- Heusler TiFe2Sn, (110) facet, film thickness 10.5 Å: PBE (remark: doubtful) E_surf 1.98 J/m2
- ZnAlGaSe4 (I-4): SevenNet-0 (machine-learned potential) C44 27.54 GPa, ω_max(Γ) of the simulation cell 328.5 cm^-1, isotropic Poisson ratio (VRH) 0.269, aggregate compressional wave velocity VP 3.763 km s⁻¹, polycrystalline shear wave velocity 2.116 km s⁻¹, ΘD (elastic) 239.7 K
- CdZnO2 (R3m), Zn_{i}^×, relative to the pure elements, supercell of 28 atoms: MACE-MPA-0 (machine-learned potential) formation energy E_f 0.90 eV
- InAlTe3 (R-3), (0001) facet, film thickness 6.5 Å: PBEsol E_vac − E_VBM 5.08 eV
- Ge2Si (Imma), Ge_{Si}^×, Ge-rich limit, 30-atom supercell: PBE (remark: doubtful: it includes the strain energy of another functional's geometry) formation energy E_f 0.12 eV
- In5AlSb6 (Pmm2), V_{Sb}^× (site 2 of 4), relative to the pure elements, supercell of 24 atoms: revPBE (remark: doubtful: it includes the strain energy of another functional's geometry) formation energy E_f 2.21 eV
- TiSi2, (001)-cut slab, ~9 Å thick, outermost Ti replaced by Ta: PBE mean density of states in a window of roughly ±0.2 eV centred on EF 0.667 states/eV per atom
- Pd2GeSi (Pmc2_1): PET-OMAD-S (machine-learned potential) incompressibility 147 GPa